GGA-PBEsol predicts that CrFrF6 (space group R-3m) (spins ferromagnetic) has a net magnetization of 0.1 Bohr magnetons per atom.
GGA-PBEsol predicts that CoIr (space group Pm-3m) (on the lattice of IrAl) has a net magnetization of 1.1 Bohr magnetons per atom.
GGA-PBEsol predicts that FeRuBa2O6 (space group Fm-3m) has a net magnetization of 0.5 Bohr magnetons per atom.
r2SCAN meta-GGA gives Cu2Sb-type AlMnGe (space group P4/nmm) (-2.25% biaxial strain in the (001) plane, other dimensions held) a net magnetization of 0.7 Bohr magnetons per atom. In experiments on unstrained AlMnGe (Cu2Sb type, P4/nmm), the saturation moment per atom is 0.567 μB.
GGA-PBEsol gives CuAg4Co3 (space group P2/m) (+1.5% biaxial strain in the (001) plane) a net magnetization of 0.6 Bohr magnetons per atom.
r2SCAN meta-GGA gives In2Fe3B2 (space group Cmmm) (spins ferromagnetic) a net magnetization of 0.8 Bohr magnetons per atom.
HISS gives rock-salt NpAs a net magnetization of 1.8 Bohr magnetons per atom.
GGA-PBEsol gives NiLiNaRbO2 (space group I-4m2) (on the lattice of KNaLiNiO2) a net magnetization of 0.2 Bohr magnetons per atom.